When a neutral As vacancy (site 2 of 4) in Ga5AlAs4Sb2 (Pmm2) (24-atom cell) is calculated with r2SCAN+D4 (remark: doubtful), the net μ<sub>spin</sub> per cell is 0.333 Bohr magnetons and the maximum local spin moment is 0.042 Bohr magnetons. When lead on the silver site (Pb<sub>Ag</sub>) (next to 10 Ag and 2 Sn) in Ag<sub>8</sub>Sn (I4/mmm, No. 139) (1 in every 24 substituted) is calculated with DFT (LDA), the average DOS within approximately ±0.4 eV of the Fermi level is 0.276 states/eV per atom. When Ba<sub>4</sub>PdRh<sub>7</sub>Cd<sub>4</sub> (Cm, No. 8) is calculated with PET-OMat-S (machine-learned potential), the VRH shear modulus G is 12.91 GPa, the Young's modulus (Voigt–Reuss–Hill average) is 34.76 GPa, the highest phonon frequency at q = 0 for the cell used in the calculation is 212.8 cm^-1, the energy relative to the composition-weighted average of BaPd<sub>2</sub>Cd and BaRh<sub>2</sub>Cd in their Pmmn forms is 8.247 meV atom⁻¹, the Poisson's ratio (Voigt–Reuss–Hill average) is 0.347 and the longitudinal acoustic velocity (polycrystalline average) is 2.780 km s⁻¹. When a neutral K interstitial in RbKZnGe (Amm2) (32-atom cell, from the pure elements) is calculated with DFT-PBEsol, the formation enthalpy is 1.44 eV. We ran DFT-PBEsol on the (100) surface of Cs3AgF4 (Immm) (8.1 Å film) and found that its calculated direct gap E<sub>g</sub>,dir is 1.878 eV. When CsAgO (I4/mmm, No. 139) is calculated with BEEF-vdW, the calculated widest band gap in the vicinity of the Fermi level is 1.631 eV and the calculated ε(lowest unoccupied) − ε(highest occupied) is 1.631 eV. We ran DFT-r2SCAN on BaTa<sub>2</sub>O<sub>6</sub> (10-11) (P-31m, No. 162) (10.7 Å thick film) and found that its conduction band minimum below the vacuum level is 2.47 eV. We ran DFT-HSE06 on La<sub>6</sub>IrSn<sub>2</sub> (10-10) (P-62m, No. 189) (7.3 Å thick film) and found that its average DOS within approximately ±0.2 eV of the Fermi level is 0.825 states/eV per atom. We ran r2SCAN+rVV10 on K2MoO2S2 (C2/c) and found that its cell volume per atom is 22.4 Å^3/atom. When Co4PdNi (P-6m2) is calculated with EAM (force field) (remark: without LO-TO splitting), the highest-frequency Γ mode without LO–TO splitting is 307 cm^-1. We ran r2SCAN+SOC on zirconium on the scandium site (Zr<sub>Sc</sub>) (8-fold site) in Sc<sub>5</sub>Si<sub>3</sub> (P6<sub>3</sub>/mcm, No. 193) (1 in every 30 substituted) (remark: doubtful: it includes the strain energy of another functional's geometry) and found that its ΔE<sub>sub</sub> is 0.12 eV. We ran HSE06+D3(BJ) on Na substituting for Mo in 2H-MoS2 (P63/mmc) (1 in 18) and found that its calculated ε(lowest unoccupied) − ε(highest occupied) is 0.000 eV, its net μ<sub>spin</sub> per cell is 1 Bohr magnetons and its maximum local spin moment is 0.175 Bohr magnetons. When GdAu<sub>2</sub>In (110) (Fm-3m, No. 225) (7.3 Å thick film) is calculated with DFT-HSE06, the work function Φ is 3.67 eV. When strontium on the barium site (Sr<sub>Ba</sub>) in BaCuP<sub>2</sub>O<sub>7</sub> (P-1, No. 2) (1 in every 4 substituted) is calculated with HSE12 (remark: doubtful), the calculated widest band gap in the vicinity of the Fermi level is 4.982 eV. When chlorine on the sulfur site (Cl<sub>S</sub>) (next to 2 Mo and 1 Nb) in NbMo<sub>3</sub>S<sub>3</sub>Se<sub>5</sub> (Cm, No. 8) (1 in every 6 substituted) is calculated with r2SCAN+D3(BJ), the average DOS within approximately ±0.4 eV of the Fermi level is 0.201 states/eV per atom. When a nanosheet of orthorhombic TlBr (2 ML) is calculated with r2SCAN+rVV10, the cleaving energy is 0.38 J/m².